With r²SCAN+U+rVV10, we obtain for Fe2OF4·4H2O (C2/m, #12) a mean atomic volume of 8.5 Å³ per atom.

With DFT (r2SCAN), we obtain for Ti4Re3Cu (Im-3m, #229) a net magnetization of 0.00 Bohr magnetons per atom.